Computed values

Q: What does B2GP-PLYP-D3(BJ)//ωB97X-D3(BJ) give for the gas-phase ion-pair formation e⁻ + GeH2(NMe2) → GeH(NMe2)⁺ + H⁻ + e⁻ (remark: not checked against measurements)?
A: The thermochemical reaction threshold ΔE(0 K) is 9.34 eV.

Task: estimate the transition-state theory on rev-vdW-DF2//r2SCAN+rVV10 result for the reaction [C4H9S]* + MoO2Cl2 → Cl* + [C4H9S]MoO2Cl at a full inhibitor layer of butanethiol (bound by BuSH + OH* → C4H9S* + H2O; 2.7 per nm²) on amorphous TiO<sub>2</sub> surface with an OH density of 4.1 nm⁻² (A = 1.46 nm², P = 10 Pa) (remark: not checked against measurements; no saddle was found; one patch of a glass that a learned potential made; the products lie above the transition state; with estimated vibrations).
Answer: log10 γ (γ = reaction probability per collision) at 400 °C 0.0